First-principles data

| compound | space group | system | functional | remark | result |
|---|---|---|---|---|---|
| cubic RuPtZnAl | F-43m | - | r2SCAN+SOC | - | DOS within ~0.2 eV of E_F 0.277 states/eV per atom; mean magnitude of the group velocity on the Fermi surface 8.090 10⁵ m/s |
| Ti4PtZn | - | slab model of the (101) surface, about 9 Å thick, with Nb for the outermost Ti | HSE03 | - | DOS within ~0.2 eV of E_F 0.749 states/eV per atom |
| (010) orthorhombic Ca3Mg2In3 surface | Immm | 4.9 Å film | r2SCAN+D3(BJ)-ATM | doubtful | DOS within ~0.2 eV of E_F 0.347 states/eV per atom |
| (001) orthorhombic Ti5NbAl6 surface | Immm | 11.9 Å film | r2SCAN+SOC | - | DOS within ~0.2 eV of E_F 0.737 states/eV per atom |
| (10-10) hexagonal Cu3Sn2Bi surface | P63/mmc | 10.9 Å film | r2SCAN+SOC | doubtful | DOS within ~0.2 eV of E_F 0.359 states/eV per atom |
| (001) orthorhombic Ti5Ru6Sb surface | Immm | 13.0 Å film | GGA-PBEsol | - | DOS within ~0.2 eV of E_F 0.639 states/eV per atom |
| Pd2AuCu2 | C2/m | (001) surface, 4.3 Å film | r2SCAN+SOC | - | DOS within ~0.2 eV of E_F 0.517 states/eV per atom |
| (110) tetragonal Ta2Nb2CrN5 surface | I4mm | 8.6 Å film | r2SCAN+rVV10 | not the ground state | DOS within ~0.2 eV of E_F 0.271 states/eV per atom; spin polarization around the Fermi energy 4.97 %; max. atomic spin moment m_s 3.069 μ_B |
| Ba2AuCu | Amm2 | (010) surface, 11.3 Å film | r²SCAN | doubtful | DOS within ~0.2 eV of E_F 0.789 states/eV per atom |
| (0001) trigonal Rh2Au3Zn4 surface | P-3m1 | 8.2 Å film | r2SCAN+SOC | - | DOS within ~0.2 eV of E_F 0.456 states/eV per atom |
| (0001) hexagonal CrCo3 surface | P63/mmc | 7.8 Å film | GGA-PBEsol | doubtful | DOS within ~0.2 eV of E_F 1.009 states/eV per atom; spin polarization around the Fermi energy -74.28 %; max. atomic spin moment m_s 1.917 μ_B |
| (110) monoclinic Ni7Cu3 surface | C2/m | 10.1 Å film | r2SCAN+rVV10 | - | DOS within ~0.2 eV of E_F 0.891 states/eV per atom; spin polarization around the Fermi energy -61.94 %; max. atomic spin moment m_s 0.848 μ_B |
| (110) tetragonal Ru2IrSi3 surface | P4/mmm | 8.3 Å film | HSEsol | doubtful | DOS within ~0.2 eV of E_F 0.163 states/eV per atom |
| (100) tetragonal SrMg2InSn surface | I4mm | 7.0 Å film | HISS | - | DOS within ~0.2 eV of E_F 0.372 states/eV per atom |
| (11-20) hexagonal Ti2VC surface | P63/mmc | 5.9 Å film | AM05 | - | DOS within ~0.2 eV of E_F 1.093 states/eV per atom |
| (11-20) hexagonal Sr2CoCuP2 surface | P-6m2 | 3.9 Å film | GGA-PBEsol | - | DOS within ~0.2 eV of E_F 0.502 states/eV per atom; spin polarization around the Fermi energy -9.88 %; max. atomic spin moment m_s 0.952 μ_B |
| Ag4Cu3 | I4mm | (100) surface, 4.2 Å film | GGA-PBEsol | - | DOS within ~0.2 eV of E_F 0.303 states/eV per atom |
| V2Sn | I4/mmm | (101) surface, 15.2 Å film | GGA-PBEsol | - | DOS within ~0.2 eV of E_F 0.827 states/eV per atom |
| La5CoAu2 | Pbam | (010) surface, 6.2 Å film | r2SCAN+rVV10 | - | DOS within ~0.2 eV of E_F 1.083 states/eV per atom |
| hexagonal MgTi5 | P-6m2 | - | LDA | - | DOS within ~0.2 eV of E_F 1.066 states/eV per atom |
| CoPtNi2Si5 | P3m1 | (11-20) surface, 7.5 Å film | r2SCAN+rVV10 | - | DOS within ~0.2 eV of E_F 0.418 states/eV per atom |
| NiAgCu2Al6 | P3m1 | (11-20) surface, 8.3 Å film | HSE | - | DOS within ~0.2 eV of E_F 0.192 states/eV per atom |
| Sc5In2Al | I4/mmm | (100) surface, 11.1 Å film | LDA | - | DOS within ~0.2 eV of E_F 1.451 states/eV per atom |
| LaPt2Ga | P63/mmc | - | GGA-PBEsol | - | DOS within ~0.2 eV of E_F 0.446 states/eV per atom; Hill shear modulus 38.80 GPa; Hill-averaged Young's modulus 104.4 GPa; elastic tensor component C11 195.9 GPa; elastic tensor component C12 113.5 GPa; elastic tensor component C13 76.74 GPa |
| Co3AuSn2 | - | slab model of the (10-10) surface, about 11 Å thick (on the ordered crystal's own axes), with Si for the outermost Sn | HSE | - | DOS within ~0.2 eV of E_F 0.262 states/eV per atom; spin polarization around the Fermi energy -6.88 %; max. atomic spin moment m_s 1.955 μ_B |
| (111) cubic CrRh3 surface | Pm-3m | 4.3 Å film | GGA-PBEsol | doubtful | DOS within ~0.2 eV of E_F 1.565 states/eV per atom |
| (100) tetragonal La2RuZn4 surface | P4/nmm | 3.5 Å film | r²SCAN | - | DOS within ~0.2 eV of E_F 0.616 states/eV per atom |
| (100) tetragonal ScMnSi surface | P4/nmm | 9.4 Å film | r²SCAN | - | DOS within ~0.2 eV of E_F 0.571 states/eV per atom; spin polarization around the Fermi energy -8.36 %; max. atomic spin moment m_s 3.415 μ_B |
| rhombohedral CoPt3Ni3 | R3m | - | r²SCAN | - | DOS within ~0.2 eV of E_F 0.900 states/eV per atom; spin polarization around the Fermi energy -61.64 %; max. atomic spin moment m_s 2.056 μ_B |
| (001) monoclinic Au3Ag2In surface | P2/m | 19.2 Å film | optB88-vdW | - | DOS within ~0.2 eV of E_F 0.299 states/eV per atom |
| tetragonal Co2Ni | I4/mmm | - | MS1 | - | DOS within ~0.2 eV of E_F 0.857 states/eV per atom; mean magnitude of the group velocity on the Fermi surface 3.551 10⁵ m/s; spin polarization around the Fermi energy -67.71 %; max. atomic spin moment m_s 1.821 μ_B |
| MgPtIn | F-43m | (110) surface, 11.1 Å film | r2SCAN+SOC | - | DOS within ~0.2 eV of E_F 0.461 states/eV per atom |